First-principles data

Within HISS, a mercury dopant on a gallium site in IGZO (InGaZnO4) [P2/m, no. 10] (ordered-cation model, N↑ − N↓ equivalent to 1 μB at q = 0 and 0 μB at q = -1) (remark: such barriers missed their lab check, and real ones can be far lower) is found to have a classical thermal barrier for electron capture from the 1D configuration-coordinate model, starting charge state 0 of 0.64 eV, an activation barrier for capture of an electron at charge 0, Marcus model of 0.68 eV, a classical activation energy for hole capture at charge -1, from the CC diagram of 0.14 eV and a Marcus barrier for hole capture in charge state -1 of 0.10 eV.
Interstitial hydrogen complexed with platinum on a lattice site in diamond cubic silicon [Fd-3m, no. 227] (net magnetization 1 μB (q = 0), 0 μB (q = -1)) was studied in HISS (remark: the spin is unsure; the carrier changes its orbital on the way; from an extrapolated curve; such barriers missed their lab check, and real ones can be far lower), where its classical activation energy for hole capture at charge -1, from the CC diagram equals 1.10 eV.
A mercury dopant on a hafnium site in m-hafnia (net spin moment: 1 μB for charge -3, 0 μB for charge -4, metastable defect configuration for charge -3) was studied in r²SCAN (remark: one charge is never the lowest (negative U); it has rearranged away from the named sites; such barriers missed their lab check, and real ones can be far lower), where its classical thermal barrier for electron capture from the 1D configuration-coordinate model, starting charge state -3 equals 0.00 eV and its activation barrier for capture of an electron at charge -3, Marcus model equals 0.01 eV.
Within HSE, interstitial titanium in β-silicon nitride (net magnetization 2 μB (q = +2), 3 μB (q = +1)) (remark: such barriers missed their lab check, and real ones can be far lower) is found to have a classical activation energy for hole capture at charge +1, from the CC diagram of 2.42 eV.